formation of SiCl(CH₃)₂(N(CH₃)₂) and Al(CH₃)Cl₂ by gas-phase ligand metathesis of Si(CH₃)₃(N(CH₃)₂) with AlCl₃ by ωB97M-V//ωB97X-D3(BJ) => κ_Eck at 100 °C for the highest-lying TS 1, κ_Eck at 200 °C for the highest-lying TS 1, κ_Eck at 300 °C for the highest-lying TS 1, κ_Eck at 400 °C for the highest-lying TS 1
otherwise unpassivated Si(001)-(2×1), reaction Cl* + H* → HCl(g) (recombinative desorption) at neighbouring atoms of two dimers in one row (Ge-Cl and Ge-H), 2.36 nm² supercell by transition-state theory on RPBE//r²SCAN+rVV10 (remark: r2SCAN+rVV10 missed its lab check on barriers; a state with two lone dangling bonds may have a lower, spin-polarized form; the products lie above the transition state) => lg(k/s⁻¹) at 400 °C 5.4, lg(k/s⁻¹) at 600 °C 7.1, lg(k/s⁻¹) at 800 °C 8.2, lg(k/s⁻¹) at 1000 °C 9.0
OH-terminated amorphous SiO₂ (4.1 OH nm⁻²), dicarbonyl(cyclopentadienyl)(ethyl)ruthenium adsorbed on a full inhibitor layer of (dimethylamino)trimethylsilane (bound by SiMe3(NMe2) + H* → SiC3H9* + C2H7N; 2.8 per nm²), cell footprint 1.45 nm², gas pressure set to 10 Pa by transition-state theory on r²SCAN+rVV10 (remark: not checked against measurements; one patch of a glass that a learned potential made; the slab has a lower form; with estimated vibrations) => log10 of the fractional coverage of physisorbed or chemisorbed intact molecules in equilibrium with the gas at 250 °C, not counting reactions -9.1
gas-phase dissociation CH2FCH2F⁻ (in loosely held pieces) → CH2FCH2⁻ (as loosely held pieces) + F, parent molecule: 1,2-difluoroethane by ωB97M-V//ωB97X-D3(BJ) (remark: not checked against measurements; the ion is at best metastable; a dipole-bound anion wouldn't show in this basis) => dissociation energy at 0 K 2.25 eV